| crystal | case | functional | remark | thermodynamic threshold (T = 0 K) [eV] |
|---|---|---|---|---|
| BF(NH₃)⁺ + F + 2e⁻ channel in electron ionization of gaseous BF₂(NH₃) | - | r2SCAN-D4//ωB97X-D3(BJ) | not checked against measurements | 12.70 |
| gas-phase dissociative electron attachment e⁻ + Sn(acac) → Sn + acac⁻ | acac: acetylacetonato | CCSD(T)//ωB97X-D3(BJ) | not checked against measurements; an atom's spin-orbit lowering may be too small | 0.79 |
| gas-phase dissociative attachment (e + In(CF₃)₂ → CF₃ + In(CF₃)⁻) | - | PBE0-D3(BJ)//ωB97X-D3(BJ) | not checked against measurements | 0.03 |
| gas-phase dissociative electron attachment e⁻ + InMe(OiPr) → InMe + OiPr⁻ | - | r2SCAN-D4//ωB97X-D3(BJ) | not checked against measurements | 0.33 |
| gas-phase dissociative electron attachment e⁻ + Zr(SiMe3)Cl3 → Zr(SiMe3)Cl2 + Cl⁻ | - | r2SCAN-D4//ωB97X-D3(BJ) | not checked against measurements | 1.73 |
| gas-phase dipolar dissociation e⁻ + W(CO)₄(NH₃) → W(CO)₃(NH₃)⁻ + CO⁺ + e⁻ | - | r2SCAN-D4//ωB97X-D3(BJ) | not checked against measurements | 14.78 |
| DEA reaction of an isolated Rh(SiH₃) molecule yielding Rh⁻ and neutral SiH₃ | - | B2GP-PLYP-D3(BJ)//ωB97X-D3(BJ) | not checked against measurements; an atom's spin-orbit lowering may be too small | 1.86 |
| gas-phase dissociative ionization e⁻ + Mo(CO)3(CNMe) → Mo(CO)3⁺ + CNMe + 2 e⁻ | CNMe: methyl isocyanide | PBE0-D3(BJ)//ωB97X-D3(BJ) | not checked against measurements | 9.94 |
| gas-phase dissociative ionization e⁻ + CH2C≡CH → C2H + CH2⁺ + 2 e⁻ | parent molecule: propargyl radical | B2GP-PLYP-D3(BJ)//ωB97X-D3(BJ) | not checked against measurements | 16.59 |
| dissociative ionization of gaseous CuF(OH) by electron impact to give CuF + OH⁺ + 2 e⁻ | - | PBE0-D3(BJ)//ωB97X-D3(BJ) | not checked against measurements; the double hybrid and the other functionals disagree | 15.88 |
| the gas-phase dissociative ionization e⁻ + Ta(NtBu)(NEt2)2 → Ta(NEt2)2⁺ (rearranged) + NtBu + 2 e⁻ | - | PBE0-D3(BJ)//ωB97X-D3(BJ) | not checked against measurements; a ground state's spin is unsure | 11.25 |
| gas-phase ion-pair formation e⁻ + GeCl3(OPh) → GeCl3⁻ + OPh⁺ + e⁻ | - | PBE0-D3(BJ)//ωB97X-D3(BJ) | not checked against measurements | 7.64 |